Computed values

Within r2SCAN+rVV10, trigonal Li₂TeCl₆ (P3̄1m) is found to have an interlayer slip barrier per unit area of 0.96 meV/Å² and a sliding barrier ΔE_slide (larger value if there are two inequivalent gaps) of 0.96 meV/Å². rhombohedral AlAsO₃ (aluminum arsenite) (R3̄) was studied in r2SCAN+rVV10, where its interlayer slip barrier per unit area equals 2.29 meV/Å² and its sliding barrier ΔE_slide (larger value if there are two inequivalent gaps) equals 2.29 meV/Å². Si2Se (Cmcm) was studied in r2SCAN+rVV10, where its interlayer slip barrier per unit area equals 5.18 meV/Å² and its sliding barrier ΔE_slide (larger value if there are two inequivalent gaps) equals 5.18 meV/Å².